DFT results

1. Ga2AlP2As(100) (I-4m2), 5.9 Å film: CHGNet 0.3.0 (machine-learned potential) surface energy 0.44 J/m2
2. ScAlCS (Pmm2), Al_Sc^{×} center, 32-atom cell: PBE largest shift of a host atom 0.129 Å
3. CsCl-type iron rhodium(110), 10.5 Å film: LDA (remark: doubtful: it includes the strain energy of another functional's geometry) surface energy 2.45 J/m2
4. ordered In0.5Al0.5N (Cm): PET-OMat-S (machine-learned potential) formation energy -0.63 eV/atom